## In$_{4}$GaPAs$_{4}$ (space group Imm2), -1.6% strain applied along the [010] axis
DFT (LDA) results
computed VBM–CBM gap: 0.00 eV

## RbCsZn$_{2}$P$_{2}$ (space group P$\bar{3}$m1)
DFT-HSE06 results
computed VBM–CBM gap: 1.34 eV

## Lu$_{2}$Ti$_{2}$O$_{7}$ (space group C2/m), +1.5% strain applied along the [001] axis
DFT-HSE06 results
computed VBM–CBM gap: 5.58 eV

## KAgH$_{3}$ (space group I4/mmm)
BEEF-vdW results
computed VBM–CBM gap: 0.91 eV